B2 HfNi in Pm-3m / r2SCAN / root-mean-square Fermi velocity: 5.29 10⁵ m/s / plasma frequency along a: 6.04 eV / plasma frequency along b: 6.04 eV / plasma frequency along c: 6.04 eV
CoOsAl2 in No. 225 / r2SCAN / root-mean-square Fermi velocity: 7.14 10⁵ m/s / plasma frequency along a: 5.33 eV / plasma frequency along b: 5.33 eV / plasma frequency along c: 5.33 eV
TaOsIr2 in P4/mmm / r2SCAN / root-mean-square Fermi velocity: 6.18 10⁵ m/s / plasma frequency along a: 5.65 eV / plasma frequency along b: 5.65 eV / plasma frequency along c: 6.70 eV
RaAl4 in No. 139 / r2SCAN / root-mean-square Fermi velocity: 7.29 10⁵ m/s / plasma frequency along a: 4.19 eV / plasma frequency along b: 4.19 eV / plasma frequency along c: 2.07 eV
BaAl4 in No. 139 / r2SCAN / root-mean-square Fermi velocity: 7.46 10⁵ m/s / plasma frequency along a: 4.43 eV / plasma frequency along b: 4.43 eV / plasma frequency along c: 2.25 eV
LaPtAl in No. 62 / r2SCAN / root-mean-square Fermi velocity: 3.61 10⁵ m/s / plasma frequency along a: 2.66 eV / plasma frequency along b: 2.94 eV / plasma frequency along c: 2.06 eV
L21 Cu2TiAl / r2SCAN / root-mean-square Fermi velocity: 5.53 10⁵ m/s
TiTa3Ni12 in No. 42 / r2SCAN / root-mean-square Fermi velocity: 2.75 10⁵ m/s / plasma frequency along a: 3.60 eV / plasma frequency along b: 3.76 eV / plasma frequency along c: 2.70 eV
MnNi3 in No. 194 / r2SCAN / root-mean-square Fermi velocity: 4.37 10⁵ m/s / plasma frequency along a: 5.33 eV / plasma frequency along b: 5.33 eV / plasma frequency along c: 5.48 eV
CaCo2Si2 in No. 139 / r2SCAN / root-mean-square Fermi velocity: 5.55 10⁵ m/s
Ca3Co4Si4 in I-43m / r2SCAN / root-mean-square Fermi velocity: 2.18 10⁵ m/s
Ta3Co6Ga2Al in No. 71 / r2SCAN / root-mean-square Fermi velocity: 4.98 10⁵ m/s / plasma frequency along a: 3.09 eV / plasma frequency along b: 2.93 eV / plasma frequency along c: 3.15 eV
PrRu2Si2 in Fddd / r2SCAN / root-mean-square Fermi velocity: 3.75 10⁵ m/s / plasma frequency along a: 3.98 eV / plasma frequency along b: 2.65 eV / plasma frequency along c: 3.12 eV